DFT results

Within DFT (r2SCAN), WRu3 (Imm2) (-4.5% uniaxial strain along [001]) is found to have a density of states within about 0.2 eV of the Fermi level of 0.764 states/eV per atom, a mean Fermi velocity of 4.992 10⁵ m/s, an energy relative to the unstrained cell of 43.29 meV/atom and a uniaxial stress, positive in tension of -21.72 GPa. Within r2SCAN+D3(BJ), ordered Hf0.5Zr0.5V3Ge2 (Amm2, no. 38) (remark: doubtful: the average over energy may be far from the value at the Fermi level itself, and can even change the other way) is found to have a density of states within about 0.4 eV of the Fermi level of 0.481 states/eV per atom. Ga2AlP3 (Cm, no. 8) was studied in DFT (LDA), where its hole mass (harmonic mean over directions) equals 0.237 m_e. Within MS2, Zn5STe4 (R-3m) is found to have a volume of 21.2 Å³/atom. Sr4Ga2C (I41/amd) was studied in SevenNet-l3i5 (machine-learned potential), where its formation energy equals 0.01 eV/atom. Within DFT-PBEsol, MoRu2Ni (P4/mmm, no. 123) (remark: without LO-TO splitting) is found to have a highest zone-center phonon of 223 cm-1. AsNi2GaO6 (R3, no. 146) was studied in DFT-PBEsol, where its calculated smallest direct gap equals 0.237 eV. Within hybrid DFT (HSE06), Ba3PSb (Pmmn, no. 59) is found to have a density of 4.689 g/cm³, a mean distance to the nearest neighbour of 3.282 Å, a lattice constant a of 4.941 Å, a lattice constant b of 7.896 Å, a lattice constant c of 10.25 Å and a mean distance from the Ba site to its 3 nearest neighbours of 3.297 Å.